First-principles data

DFT (r2SCAN) gives a neutral Ge vacancy (site 3 of 4) in SnGe4 (C2/m) (30-atom cell) a DOS within ~0.4 eV of EF of 0.221 states/eV per atom.
r²SCAN+D3(BJ) gives a neutral Se-on-S antisite defect (Se_S) (site 2 of 6) in Mo3VS6Se2 (Pm) (24-atom supercell) a DOS within ~0.4 eV of EF of 0.310 states/eV per atom.